crystal & symmetry & system & theory & remark & E$_{form}$ [eV] \\
\hline
Al$_{2}$SbBi & #115 & neutral vacant Bi site, 32-atom cell, from the pure elements & PBE+D3(BJ) & doubtful: it includes the strain energy of another functional's geometry & 1.8 \\
NaMgBO$_{3}$ & #15 & neutral Mg antisite on the Na site, 36-atom cell, from the pure elements & GGA-PBEsol & - & 2.1 \\
B-Ta$_{2}$O$_{5}$ & - & neutral vacant O site (site 2 of 3), 28-atom cell, Ta-rich & MACE-MPA-0 (machine-learned potential) & - & 0.9 \\
Ba$_{2}$SrTi$_{3}$O$_{9}$ & #99 & neutral vacant Ti site (site 2 of 3), 30-atom cell, from the pure elements & MACE-MPA-0 (machine-learned potential) & - & 13.7 \\